First-principles data

r2SCAN+rVV10 run on H-Si(100) surface (2×1, 1 H on each dimer atom), etch step (*Si)2(*SiH)Si(CH3) + H2O(g) → (*Si)2Si(CH3)(OH) + *SiH2 (H2O breaking the Si-Si dimer bond), periodic slab with a lateral area of 1.18 nm² finished: outward dipole moment of the cell at the TS relative to the unreacted surface = 0.13 e Å, Hirshfeld (stockholder) charge of the reacting oxygen atom in the activated complex = -0.15 e, Hirshfeld (stockholder) charge of the reacting hydrogen atom in the activated complex = 0.09 e, Δμ_z per cell (surface with adsorbed products − initial surface, z pointing out of the surface) = 0.11 e Å